Calculated properties

ωB97M-V/SMD//B3LYP-D4 gives the second transition state in the aqueous cleavage of the Si-N bond of Si(NHSiH3)(OH)2-NHSiH3 (a cluster model of silicon nitride) by F⁻ with NH4⁺ (3 further explicit waters, etchant at 1 mol/L, its parts already together, associative path; at this point: H transfer) a Si-N WBO (bond to leaving group) of 0.52, a net atomic charge of the silicon centre from intrinsic atomic orbitals of 1.82 e and an IAO partial charge of the leaving nitrogen atom of -1.07 e.

ωB97M-V/SMD//B3LYP-D4 gives the first transition structure for H₃O⁺-assisted scission of the Si-N bond of Si(CH₃)₂(NH₂)-NHSiH₃, a molecular model of SiCN, by H₃PO₄ in water (3 further explicit waters, etchant at 1 mol/L, its parts already together, associative path; at this point: Si-O forms) (remark: the vibrations don't confirm a saddle) a Si-N WBO (bond to leaving group) of 0.81, a net atomic charge of the silicon centre from intrinsic atomic orbitals of 1.60 e, an IAO partial charge of the leaving nitrogen atom of -1.16 e and a forming-bond Si–O Wiberg index of 0.05.